| Compound | Space group | Case | Method | Result |
|---|---|---|---|---|
| cesium titanium(IV) iodide double perovskite | - | hydrogen interstitial (H_i) | the study of a defect (r²SCAN, against HSE06's band edges) | ΔE_f of the defect at midgap under optimal growth conditions for its formation 1.33 eV |
| B3As2P | Cc, monoclinic | hydrogen interstitial (H_i) | the study of a defect (r²SCAN, against HSE06's band edges) | ΔE_f of the defect at midgap under optimal growth conditions for its formation 2.95 eV |
| yttrium carbodiimide | C2/m, monoclinic | hydrogen interstitial (H_i) | the study of a defect (r²SCAN, against HSE06's band edges) | ΔE_f of the defect at midgap under optimal growth conditions for its formation 1.14 eV |
| Ag2CdGeS4 | Pna2_1, orthorhombic | sulfur-site phosphorus (P_S) | the study of a defect (r²SCAN, against HSE06's band edges) | ΔE_f of the defect at midgap under optimal growth conditions for its formation 1.11 eV |
| Sr3AsI3 | I4_132, cubic | strontium-site rubidium (Rb_Sr) | the study of a defect (r²SCAN, against HSE06's band edges, with one trapped carrier's self-interaction removed) | ΔE_f of the defect at midgap under optimal growth conditions for its formation 1.10 eV |
| Si2H2S3 | Pnma, orthorhombic | sulfur-site phosphorus (P_S) | the study of a defect (r²SCAN+rVV10, against HSE06's band edges) | ΔE_f of the defect at midgap under optimal growth conditions for its formation 1.46 eV |
| baddeleyite-type titania | - | silver interstitial (Ag_i) | the study of a defect (r²SCAN, against HSE06's band edges) | ΔE_f of the defect at midgap under optimal growth conditions for its formation 4.63 eV; silver interstitial defect formation energy relative to the pure element, with the Fermi level at midgap 4.63 eV |
| KLiMgTe2 | P21/c | Na on Mg's site | the study of a defect (r²SCAN, against HSE06's band edges, with one trapped carrier's self-interaction removed) | ΔE_f of the defect at midgap under optimal growth conditions for its formation -0.11 eV |
| HfW3Cl10 | C2/m | S on Cl's site | the study of a defect (r²SCAN+rVV10, against HSE06's band edges) | ΔE_f of the defect at midgap under optimal growth conditions for its formation 0.45 eV |
| BaPbTe2 | Fd-3m | K on Ba's site | the study of a defect (r²SCAN, against HSE06's band edges) | ΔE_f of the defect at midgap under optimal growth conditions for its formation -0.48 eV |
| GeSiSe4 | I-4 | As on Se's site | the study of a defect (r²SCAN, against HSE06's band edges, with one trapped carrier's self-interaction removed) | ΔE_f of the defect at midgap under optimal growth conditions for its formation 0.96 eV |
| ordered Mg0.5Hg0.5SnAs2 | I-4, tetragonal | hydrogen interstitial (H_i) | the study of a defect (r²SCAN+rVV10, against HSE06's band edges) | ΔE_f of the defect at midgap under optimal growth conditions for its formation 1.03 eV |
| delafossite AgAlO2 | R-3m | N on O's site | the study of a defect (r²SCAN, against HSE06's band edges) | ΔE_f of the defect at midgap under optimal growth conditions for its formation 5.00 eV |
| Li3TeF | Pm-3m, cubic | hydrogen interstitial (H_i) | the study of a defect (r²SCAN+rVV10, against HSE06's band edges) | ΔE_f of the defect at midgap under optimal growth conditions for its formation 2.39 eV |
| ordered Sn0.5Ge0.5O2 | Cmmm, orthorhombic | germanium-site gallium (Ga_Ge) | the study of a defect (r²SCAN, against HSE06's band edges, with one trapped carrier's self-interaction removed) | ΔE_f of the defect at midgap under optimal growth conditions for its formation 0.99 eV |
| Ge5As4 | C2/m, monoclinic | germanium-site indium (In_Ge) | the study of a defect (r²SCAN, against HSE06's band edges) | ΔE_f of the defect at midgap under optimal growth conditions for its formation 0.86 eV |
| Ca2Ga2O5 | Ima2, orthorhombic | gallium-site iron (Fe_Ga) | the study of a defect (r²SCAN, against HSE06's band edges) | ΔE_f of the defect at midgap under optimal growth conditions for its formation 0.06 eV |
| CdAlSbSe | R3m, rhombohedral | hydrogen interstitial (H_i) | the study of a defect (r²SCAN, against HSE06's band edges) | ΔE_f of the defect at midgap under optimal growth conditions for its formation 1.65 eV |
| ordered In1.5Ga0.5O3 | R-3, rhombohedral | gold interstitial (Au_i) | the study of a defect (r²SCAN, against HSE06's band edges) | ΔE_f of the defect at midgap under optimal growth conditions for its formation 3.39 eV; gold interstitial defect formation energy relative to the pure element, with the Fermi level at midgap 3.39 eV |
| Al2GeTe | I-42d, tetragonal | hydrogen interstitial (H_i) | the study of a defect (r²SCAN+rVV10, against HSE06's band edges) | ΔE_f of the defect at midgap under optimal growth conditions for its formation 1.30 eV |
| calcium metagermanate | R-3, rhombohedral | chlorine interstitial (Cl_i) | the study of a defect (r²SCAN, against HSE06's band edges) | ΔE_f of the defect at midgap under optimal growth conditions for its formation 4.96 eV; chlorine interstitial defect formation energy relative to the pure element, with the Fermi level at midgap 3.76 eV |
| MgBeTe2 | I-42d, tetragonal | beryllium-site lithium (Li_Be) | the study of a defect (r²SCAN, against HSE06's band edges, with one trapped carrier's self-interaction removed) | ΔE_f of the defect at midgap under optimal growth conditions for its formation -0.02 eV |
| LiCuZnAl2Se2S3 | C2221 | P on S's site | the study of a defect (r²SCAN, against HSE06's band edges, with one trapped carrier's self-interaction removed) | ΔE_f of the defect at midgap under optimal growth conditions for its formation 0.01 eV |
| LuYAl2O6 | P21/m | interstitial Cu | the study of a defect (r²SCAN, against HSE06's band edges) | ΔE_f of the defect at midgap under optimal growth conditions for its formation 6.31 eV; copper interstitial defect formation energy relative to the pure element, with the Fermi level at midgap 6.31 eV |